Simulation summary

Au$_5$Mo (space group Cmmm) by EAM (force field) (remark: not the ground state; without LO-TO splitting) -> highest zone-center phonon 143 cm⁻¹
V$_2$TiHfGe$_2$ (space group I4mm) by GGA-PBEsol -> volume 15.4 Å³ per atom
AlV (space group P2$_1$/m), on the lattice of NbAl by LDA -> density of states within about 0.2 eV of the Fermi level 0.787 states/eV per atom, mean Fermi velocity 2.424 10⁵ m/s
ZrSnPtS4Se2 (space group Cm) by r2SCAN+rVV10 (remark: doubtful) -> hole mass (harmonic mean over directions) 0.468 m_e
Rb$_2$TeBr$_3$Cl$_3$ (space group Cm) by GGA-PBEsol -> hole mass (harmonic mean over directions) 1.460 m_e, highest zone-centre vibration of the computed cell 257.5 cm⁻¹, energy of mixing from Rb2TeBr6 and Rb2TeCl6 in the I4/m structure 4.220 meV/atom
Cd$_2$MgTe$_3$ (space group Cmc2$_1$) by TM -> volume 34.0 Å³ per atom
Pb$_2$Y (space group Cmcm), -1.5% biaxial strain in the (100) plane by r²SCAN -> density of states within about 0.2 eV of the Fermi level 0.476 states/eV per atom
CoTaGe (space group P4/nmm), +1.5% uniaxial strain along [001] by r²SCAN -> volume 14.0 Å³ per atom
PtTa (space group Cmcm) by LDA (remark: doubtful: it includes the strain energy of another functional's geometry) -> energy relative to the P4/mmm structure 111.5 meV/atom
Zn$_3$Cd$_4$S$_5$Te$_2$ (space group R3m), -1% biaxial strain in the (0001) plane by HISS -> volume 24.8 Å³ per atom
K2SnBrI3 (space group Immm) by DD-r2SCANH+SOC -> theoretical smallest direct gap 1.366 eV
InNa$_2$SbI$_6$ (space group R3) by PET-OMAD-S (machine-learned potential) -> shear modulus (Hill average) 3.96 GPa, Young's modulus (Hill average) 10.85 GPa, elastic constant C11 18.01 GPa, elastic constant C12 11.34 GPa, elastic constant C13 12.04 GPa, elastic constant C33 18.17 GPa